When a pair made of a substitutional oxygen impurity at the phosphorus site and a substitutional oxygen impurity at the phosphorus site in GaP (charge -2, C1 symmetry, atom: the defect's O with the shorter distance to its nearest Ga, with 3 Ga as neighbours) is calculated with r2SCAN meta-GGA (remark: the cell may be too small), the on-site IFC along the stiffest principal axis (rest of the lattice fixed) is 19.6 eV/Å², the on-site force constant along the intermediate principal axis (all other atoms fixed) is 9.46 eV/Å² and the self-force constant along the softest principal axis with the rest of the lattice frozen is 3.09 eV/Å².
When a pair made of a substitutional carbon impurity at the aluminum site and a substitutional gallium impurity at the aluminum site in alpha-Al2O3 (R-3c, rhombohedral) (charge +2, C1 symmetry, atom: the defect's C, with 3 O as neighbours) is calculated with r2SCAN meta-GGA (remark: a nearby empty level may soften the modes too much), the on-site IFC along the stiffest principal axis (rest of the lattice fixed) is 68.4 eV/Å², the on-site force constant along the intermediate principal axis (all other atoms fixed) is 65.3 eV/Å² and the self-force constant along the softest principal axis with the rest of the lattice frozen is 23.2 eV/Å².